DFT results

Within DFT (r2SCAN), MoN₉Ta₈ [R3m, #160] is found to have a magnetic moment per atom of 0.00 μB/atom.

Within DFT (r2SCAN), the Sc₅Si₃ (0001) surface [P6₃/mcm, #193] (remark: on (0001), next to Sc) is found to have a r2SCAN final-state (FS) energy of CH₄ split into neighbouring adsorbates of -1.38 eV.

Within DFT (r2SCAN), the (02-21) surface of Mg8Rh3IrCu12 [R-3m] (remark: on (02−21), C next to Mg and Rh, H to Cu and Rh) is found to have a r2SCAN final-state (FS) energy of CH₄ split into neighbouring adsorbates of 0.29 eV.

Within a search for surface states (r2SCAN+rVV10), CaMg₂Te₃ [P6₃/mmc, #194] (remark: may differ on a face or cut of like energy) is found to have a semilocal-DFT surface bandgap of 1.82 eV.

CGeNb₂ MAX phase [P6₃/mmc, #194] was studied in DFT (r2SCAN), where its shear modulus G equals 108 GPa and its E-modulus equals 276 GPa.

The (001) surface of AgAl3Sb2Te2 [P-4m2] was studied in r2SCAN+rVV10, where its E_vac − E_VBM equals 5.27 eV.

DyNaS₂ [R-3m, #166] was studied in hybrid DFT (HSE06) (remark: 4f levels left out), where its theoretical E_gap equals 3.16 eV.

Within r2SCAN+rVV10, LiPd₂ScTe₂ [I-42d, #122] is found to have a shear modulus G of 32 GPa and an E-modulus of 84 GPa.